Calculated properties

Q: What does r²SCAN+SOC give for Nb2 P4 Si4 Ta1 W1 (I4mm) (remark: doubtful: it includes the strain energy of another functional's geometry)?
A: The mixing enthalpy with respect to P4mm TaNbSi$_2$P$_2$ and P4mm WNbSi$_2$P$_2$ is -7.264 meV atom⁻¹.